According to r²SCAN, cubic Zr3Al2O (310) [P4_132] has a surface energy of 1.85 J/m2.
According to r²SCAN, orthorhombic NbRhSi (001) [Pnma] has a surface energy of 2.91 J/m2.
At the r²SCAN level, monoclinic TiSi2O6 (100) [C2/c] shows a surface energy of 0.76 J/m2.
At the r²SCAN level, CaCu5-type SrCu5 (21-30) shows a surface energy of 1.13 J/m2.
At the r²SCAN level, tetragonal CuAl3P2Se2 (001) [P-4m2] (remark: may be polar) shows a surface energy of 1.22 J/m2.
At the r²SCAN level, the (10-2) surface of In2HfS3 [P21/m] shows a surface energy of 0.11 J/m2.
At the r²SCAN level, Chevrel-phase NaMo6Se8 (10-11) shows a surface energy of 0.33 J/m2.
According to r²SCAN, the (111) surface of β-TaON [P21/c] has a surface energy of 1.57 J/m2.
At the r²SCAN level, infinite-layer SrFeO2 (001) shows a surface energy of 1.17 J/m2.
At the r²SCAN level, monoclinic Mg3HgO4 (31-3) [Cm] shows a surface energy of 1.08 J/m2.
According to r²SCAN, tetragonal Mn3Ni7Ge2 (114) [I4/mmm] has a surface energy of 1.79 J/m2.
According to r²SCAN, cubic Mn3Pd20P6 (100) [Fm-3m] has a surface energy of 1.41 J/m2.
At the r²SCAN level, the (10-10) surface of BaPd3Au2 [P6/mmm] shows a surface energy of 1.12 J/m2.
At the r²SCAN level, tetragonal SrRuO4 (213) [I4_1/a] shows a surface energy of 0.59 J/m2.
At the r²SCAN level, orthorhombic Y4CN (001) [Imma] shows a surface energy of 0.98 J/m2.
According to r²SCAN, monoclinic SrMg3GeN4 (10-1) [Cm] (remark: may be polar) has a surface energy of 1.30 J/m2.